DFT results

Compound & Symmetry & Theory & Result \\
\hline
BiInGa2S6 & C2/c & r2SCAN meta-GGA & magnitude of the In quadrupole coupling constant 209 MHz; highest zero-field quadrupole resonance frequency of the In nuclei 34.6 MHz; Vzz at the Ga nucleus -1.53 ×10²¹ V/m²; asymmetry parameter η of the Ga EFG tensor 0.78; magnitude of the Ga quadrupole coupling constant 6.32 MHz; highest zero-field quadrupole resonance frequency of the Ga nuclei 3.47 MHz \\
rhombohedral MgCu6Al8 & #148 & r2SCAN meta-GGA & magnitude of the Cu quadrupole coupling constant 2.43 MHz; highest zero-field quadrupole resonance frequency of the Cu nuclei 1.30 MHz \\
Sc2Mn2Sn2C & C2/m & r2SCAN meta-GGA & magnitude of the Mn quadrupole coupling constant 49.9 MHz; highest zero-field quadrupole resonance frequency of the Mn nuclei 14.9 MHz; Vzz at the Sn nucleus -15.4 ×10²¹ V/m²; asymmetry parameter η of the Sn EFG tensor 0.64; Vzz at the C nucleus -0.63 ×10²¹ V/m²; asymmetry parameter η of the C EFG tensor 0.49 \\
orthorhombic BaZnGa & #44 & r2SCAN meta-GGA & magnitude of the Ga quadrupole coupling constant 8.84 MHz; highest zero-field quadrupole resonance frequency of the Ga nuclei 4.52 MHz \\
monoclinic HfZrC & #12 & r2SCAN meta-GGA & magnitude of the Zr quadrupole coupling constant 4.33 MHz; highest zero-field quadrupole resonance frequency of the Zr nuclei 1.28 MHz \\
CaCoFeF6 & P42nm & r2SCAN+U & magnitude of the Co quadrupole coupling constant 96.3 MHz; highest zero-field quadrupole resonance frequency of the Co nuclei 20.6 MHz; Vzz at the Fe nucleus 18.2 ×10²¹ V/m²; asymmetry parameter η of the Fe EFG tensor 0.22 \\
tetragonal Hf2NbZn & #123 & r2SCAN meta-GGA & magnitude of the Nb quadrupole coupling constant 32.0 MHz; highest zero-field quadrupole resonance frequency of the Nb nuclei 5.33 MHz; Vzz at the Zn nucleus -0.86 ×10²¹ V/m²; asymmetry parameter η of the Zn EFG tensor 0.00; magnitude of the Zn quadrupole coupling constant 2.54 MHz; highest zero-field quadrupole resonance frequency of the Zn nuclei 0.761 MHz \\
orthorhombic CaRuGa4 & #51 & r2SCAN meta-GGA & magnitude of the Ru quadrupole coupling constant 19.5 MHz; highest zero-field quadrupole resonance frequency of the Ru nuclei 5.25 MHz \\
tetragonal HfZrAg3 & #129 & r2SCAN meta-GGA & magnitude of the Zr quadrupole coupling constant 20.9 MHz; highest zero-field quadrupole resonance frequency of the Zr nuclei 6.26 MHz \\
trigonal ScHfAg2Sn2 & #156 & r2SCAN meta-GGA & magnitude of the Hf quadrupole coupling constant 1256 MHz; highest zero-field quadrupole resonance frequency of the Hf nuclei 269 MHz \\
rhombohedral La6ScTe8 & #148 & r2SCAN+rVV10 & magnitude of the Sc quadrupole coupling constant 8.12 MHz; highest zero-field quadrupole resonance frequency of the Sc nuclei 1.74 MHz \\
triclinic BaBeP2O7 & #2 & r2SCAN meta-GGA & magnitude of the Be quadrupole coupling constant 0.188 MHz; highest zero-field quadrupole resonance frequency of the Be nuclei 0.108 MHz \\